Calculated properties

formula & symmetry & case & theory & result & lab value \\
\hline
monoclinic Ge₃Si₃C & Cm & -2% uniaxial strain along [001] & PBEsol & lattice parameter along the a axis 12.37 Å; cell length b 3.703 Å; cell length c 10.95 Å; mass per unit volume 4.174 g/cc; nearest-neighbor distance averaged over all atoms 2.133 Å; shortest Si–neighbor distance in the first coordination shell 1.915 Å & - \\
rhombohedral WMnF₆ & R-3 & +1.6% biaxial strain in the (0001) plane & PBE & lattice parameter along the a axis 5.734 Å; cell length c 14.19 Å; mass per unit volume 4.350 g/cc; nearest-neighbor distance averaged over all atoms 2.003 Å; shortest F–neighbor distance in the first coordination shell 1.987 Å; distance from fluorine to the furthest atom in its first coordination sphere 2.120 Å & - \\
monoclinic Si₆CSn₅ & Cm & -2.4% uniaxial strain along [100] & PBE & lattice parameter along the a axis 16.61 Å; cell length b 3.198 Å; cell length c 9.982 Å; mass per unit volume 4.855 g/cc; nearest-neighbor distance averaged over all atoms 2.356 Å; shortest Sn–neighbor distance in the first coordination shell 2.329 Å & - \\
Sb2V2P3Cl3 & Pmm2 & - & PBEsol & lattice parameter along the a axis 3.393 Å; cell length b 9.031 Å; cell length c 7.027 Å; mass per unit volume 4.200 g/cc; nearest-neighbor distance averaged over all atoms 2.377 Å; shortest Sb–neighbor distance in the first coordination shell 2.640 Å & - \\
monoclinic Mo₃HfN₄ & P2/m & - & r2SCAN & lattice parameter along the a axis 4.985 Å; cell length b 2.922 Å; cell length c 5.725 Å; mass per unit volume 10.40 g/cc; nearest-neighbor distance averaged over all atoms 2.191 Å; β (conventional cell) 90.30 degrees & - \\
monoclinic ZnCd₅S₅Se & P2 & -3% uniaxial strain along [001] & r2SCAN & lattice parameter along the a axis 5.907 Å; cell length b 5.927 Å; cell length c 8.947 Å; mass per unit volume 4.849 g/cc; nearest-neighbor distance averaged over all atoms 2.469 Å; shortest Zn–neighbor distance in the first coordination shell 2.344 Å & - \\
tetragonal Nb₃TiCN₃ & P4/mmm & +2% biaxial strain in the (001) plane & r2SCAN & lattice parameter along the a axis 4.480 Å; cell length c 4.342 Å; mass per unit volume 7.253 g/cc; nearest-neighbor distance averaged over all atoms 2.171 Å; shortest Nb–neighbor distance in the first coordination shell 2.171 Å; distance from niobium to the furthest atom in its first coordination sphere 2.240 Å & - \\
orthorhombic tantala & Pmmn & -2.25% biaxial strain in the (100) plane & PBE & lattice parameter along the a axis 3.933 Å; cell length b 12.83 Å; cell length c 3.818 Å; mass per unit volume 7.618 g/cc; nearest-neighbor distance averaged over all atoms 1.935 Å; shortest Ta–neighbor distance in the first coordination shell 1.898 Å & unstrained Ta2O5 (phase not stated): density 8.24 g/cm³ \\
orthorhombic ZnGd₂Sb₂ & Ibam & - & PBE+U & lattice parameter along the a axis 6.508 Å; cell length b 13.07 Å; cell length c 6.412 Å & - \\
orthorhombic Nb₂NiRbO₇ & Pmc2₁ & - & PBE+U & lattice parameter along the a axis 10.96 Å; cell length b 5.261 Å; cell length c 5.419 Å & - \\
Nb2AlC MAX phase & P63/mmc & at 12 GPa & PBE & lattice parameter along the a axis 3.054 Å; cell length c 13.68 Å; mass per unit volume 6.758 g/cc; nearest-neighbor distance averaged over all atoms 2.318 Å; shortest C–neighbor distance in the first coordination shell 2.158 Å; distance from carbon to the furthest atom in its first coordination sphere 2.158 Å & Nb2AlC (P63/mmc) at ambient pressure: a = 3.107, c = 13.888 Å (polycrystal, aluminium-poor samples), density 6.5 g/cm³ (theoretical density from lattice parameters) \\
Os & P63/mmc & - & PBEsol & lattice parameter along the a axis 2.730 Å; cell length c 4.311 Å; mass per unit volume 22.71 g/cc; nearest-neighbor distance averaged over all atoms 2.670 Å; shortest Os–neighbor distance in the first coordination shell 2.670 Å; distance from osmium to the furthest atom in its first coordination sphere 2.730 Å & a = 2.73 Å (hexagonal), density 22.57 g/cm³ (hexagonal, 298 K) \\
orthorhombic GeSi₃ & Pmm2 & at 3 GPa & PBEsol & lattice parameter along the a axis 3.850 Å; cell length b 11.55 Å; cell length c 5.428 Å; mass per unit volume 3.237 g/cc; nearest-neighbor distance averaged over all atoms 2.342 Å; shortest Si–neighbor distance in the first coordination shell 2.327 Å & - \\
monoclinic Zn₂YLaCs₂Te₆ & C2/m & +2% uniaxial strain along [001] & PBE & lattice parameter along the a axis 17.20 Å; cell length b 4.511 Å; cell length c 12.23 Å; mass per unit volume 4.864 g/cc; nearest-neighbor distance averaged over all atoms 2.981 Å; shortest Zn–neighbor distance in the first coordination shell 2.673 Å & - \\
HfZr4Ti3Si8 & Pm & - & PBE & lattice parameter along the a axis 6.832 Å; cell length b 3.741 Å; cell length c 10.42 Å; mass per unit volume 5.683 g/cc; nearest-neighbor distance averaged over all atoms 2.558 Å; β (conventional cell) 90.23 degrees & - \\
orthorhombic NiPtCoFe & Pmmm & - & PBEsol & lattice parameter along the a axis 3.588 Å; cell length b 3.606 Å; cell length c 3.682 Å; mass per unit volume 12.84 g/cc; nearest-neighbor distance averaged over all atoms 2.544 Å & - \\
trigonal Zn₄S₃Se & P3m1 & +2% uniaxial strain along [11-20] & PBEsol & lattice parameter along the a axis 3.830 Å; cell length c 12.52 Å; mass per unit volume 4.496 g/cc; nearest-neighbor distance averaged over all atoms 2.334 Å; shortest Zn–neighbor distance in the first coordination shell 2.313 Å; distance from zinc to the furthest atom in its first coordination sphere 2.445 Å & - \\
orthorhombic Ga₄InP₅ & Imm2 & +3% uniaxial strain along [100] & PBE & lattice parameter along the a axis 4.069 Å; cell length b 19.78 Å; cell length c 5.523 Å; mass per unit volume 4.098 g/cc; nearest-neighbor distance averaged over all atoms 2.402 Å; shortest P–neighbor distance in the first coordination shell 2.382 Å & - \\
K3NaCr2O8 & P-3m1 & -2% uniaxial strain along [0001] & PBE & lattice parameter along the a axis 5.974 Å; cell length c 7.472 Å; mass per unit volume 2.677 g/cc; nearest-neighbor distance averaged over all atoms 1.930 Å; shortest Na–neighbor distance in the first coordination shell 2.392 Å; distance from sodium to the furthest atom in its first coordination sphere 2.392 Å & unstrained K3NaCr2O8 (P-3m1): a = 5.858, c = 7.523 Å; unstrained K3NaCr2O8 (hexagonal, P-3m1): density 2.767 g/cm³ \\
triclinic InAlGa₂Y₂N₆ & P1 & -0.75% uniaxial strain along [001] & LDA & lattice parameter along the a axis 5.250 Å; cell length b 5.917 Å; cell length c 5.890 Å; mass per unit volume 5.659 g/cc; nearest-neighbor distance averaged over all atoms 1.973 Å; shortest Y–neighbor distance in the first coordination shell 2.208 Å & - \\
orthorhombic Zn₃Mg₂O₅ & Imm2 & +0.5% biaxial strain in the (001) plane & r2SCAN & lattice parameter along the a axis 3.245 Å; cell length b 16.17 Å; cell length c 4.522 Å; mass per unit volume 4.546 g/cc; nearest-neighbor distance averaged over all atoms 1.969 Å; shortest Mg–neighbor distance in the first coordination shell 1.963 Å & - \\
cubic perovskite YAlO3 & Pm-3m & at 7.5 GPa & r2SCAN & lattice parameter along the a axis 3.643 Å; mass per unit volume 5.630 g/cc; nearest-neighbor distance averaged over all atoms 1.972 Å; shortest Y–neighbor distance in the first coordination shell 2.576 Å; distance from yttrium to the furthest atom in its first coordination sphere 2.576 Å; volume change -3.087 % & YAlO3 (orthorhombic, Pnma): density 5.35 g/cm³ (single crystal, undoped) \\
monoclinic Ni₃Pd & C2/m & +2.4% uniaxial strain along [001] & PBE & lattice parameter along the a axis 8.099 Å; cell length b 3.617 Å; cell length c 7.480 Å; mass per unit volume 9.630 g/cc; nearest-neighbor distance averaged over all atoms 2.506 Å; shortest Pd–neighbor distance in the first coordination shell 2.548 Å & - \\
In6AlP4As3 & R3m & +0.5% uniaxial strain along [0001] & PBEsol & lattice parameter along the a axis 4.172 Å; cell length c 72.10 Å; mass per unit volume 4.879 g/cc; nearest-neighbor distance averaged over all atoms 2.533 Å; shortest Al–neighbor distance in the first coordination shell 2.366 Å; distance from aluminum to the furthest atom in its first coordination sphere 2.496 Å & - \\